DFT results

- WS$_{2}$/MoSe$_{2}$ heterobilayer: r2SCAN+rVV10 with HSE06 band edges conduction band lineup (WS$_{2}$ measured from MoSe$_{2}$) 0.0252 eV
- HfS2 on PdS2: r2SCAN+rVV10 with HSE06 band edges conduction band lineup (HfS$_{2}$ measured from PdS$_{2}$) -0.843 eV
- TiNBr on GeS: r2SCAN+rVV10 with HSE06 band edges (remark: unreliable, as it has next to no gap) conduction band lineup (TiNBr measured from GeS) -1.89 eV
- PtSSe on ZrS2: r2SCAN+rVV10 with HSE06 band edges conduction band lineup (PtSSe measured from ZrS$_{2}$) 1.03 eV